With r²SCAN with HSE06 band edges, we obtain for an As-on-Al antisite in CuAu-ordered GaAlAs2 a unpaired electrons (charge +2) of 0.00, a unpaired electrons (charge +1) of 1 and a unpaired electrons (charge 0) of 0.00.

With r²SCAN with HSE06 band edges, we obtain for a Se atom occupying a P lattice site in skutterudite IrP3 a unpaired electrons (charge +1) of 0.00, a unpaired electrons (charge 0) of 1 and a unpaired electrons (charge -1) of 0.00.

With r²SCAN+rVV10 with HSE06 band edges, we obtain for a C atom occupying a P lattice site in SrPTe3 [P21/c, monoclinic] a unpaired electrons (charge 0) of 1 and a unpaired electrons (charge -1) of 0.00.

With r²SCAN with HSE06 band edges, we obtain for P vacancy in GaAlP2 [P-4m2] (remark: further charges may be stable) a unpaired electrons (charge +3) of 0.00, a unpaired electrons (charge +1) of 0.00, a unpaired electrons (charge 0) of 1 and a unpaired electrons (charge -1) of 0.00.